DFT results

1. CdZn15Ge15Sb32Po in #81: HSEsol E_f 0.0 eV per atom
2. TaSbO5 in #9: DFT-HSE06 calculated minimum direct band gap 4.25 eV, calculated band gap in the presence of spin-orbit coupling 4.25 eV